Calculated properties

r²SCAN gives a Ga atom (bonded to 5 O; 3.67 Å from the defect) at an O vacancy (charge +2; the missing O was bonded to 2 In and 2 Zn; nearest metals Zn at 2.3 Å, In at 2.5 Å, Zn at 2.6 Å, In at 3.1 Å and In at 3.3 Å) in amorphous In-Ga-Zn oxide (In:Ga:Zn = 4:2:3) (remark: such values missed their lab check; a learned potential made the glass) a quadrupole interaction constant C_Q of the ⁷¹Ga nucleus of 15.5 MHz and an electric field gradient asymmetry parameter of 0.39.